DFT results

[r2SCAN and r2SCAN+rVV10] CH₄N₃Rb (Pnma): static permittivity = 6.8
[r²SCAN] laffittite (AgHgAsS₃): static permittivity = 20.9
[r2SCAN+U and HSE06] inverse spinel NiFe₂O₄ (Imma): static permittivity = 13.2; vs observed: NiFe2O4 (spinel, Fd-3m): static permittivity = 8.9 (polycrystal, 298 K)
[r²SCAN] Al17O21N3 (P1): static permittivity = 9.2
[r²SCAN] SrGe₆N₈ (Imm2): static permittivity = 17.8
[r2SCAN and HSE06] Gd₃(SeO₃)₄F (P6₃mc) (remark: has imaginary modes): static permittivity = 7.5
[r2SCAN and HSE06] CsCr₅S₈ (C2/m): static permittivity = 11.7
[r²SCAN] Sn₂ClF₃ (P2₁3): static permittivity = 32.5